r2SCAN meta-GGA run on hexagonal Mg3Rh2PdIn3 [No. 189] finished: σ_abs/V for a small spherical nanoparticle in water at λ = 400–700 nm = 20 μm²/μm³, σ_abs/V for a small spherical nanoparticle in water at λ = 700–1350 nm = 5.4 μm²/μm³
r2SCAN meta-GGA run on orthorhombic Sc2Pt2Si3 [No. 63] finished: σ_abs/V for a small spherical nanoparticle in water at λ = 400–700 nm = 12 μm²/μm³, σ_abs/V for a small spherical nanoparticle in water at λ = 700–1350 nm = 5.3 μm²/μm³